DFT results

r²SCAN molecular dynamics predicts that the recoil ejection of AlF2 from the surface of rearranged form of amorphous Al2O3 with F, then modified (O replaced by 2 F: 0.9 per nm²) (recoil: 15.64 eV to whole AlF2, direction: outward normal, Al-O bonds to surface: 2, depth of group's Al below highest atom: 1.32 Å, cell: 1.11 nm², temperature: 0 K, one trajectory) (remark: a learned potential made the glass) has a maximum atomic displacement in the slab as the AlF2 clears the surface of 1.37 Å.
r²SCAN molecular dynamics gives the recoil ejection of OSiF2(OH) from the surface of low-cristobalite SiO2(101) with F at 4.9 per nm² and 3.7 per nm² of added HF (12.48 eV of recoil energy imparted along the outward normal to the entire OSiF2(OH) moiety, attached via 1 O–Si bond with its O lying 2.60 Å beneath the topmost atom, 1.63 nm² simulation cell, 0 K, single run) a maximum atomic displacement in the slab as the OSiF2(OH) clears the surface of 1.82 Å.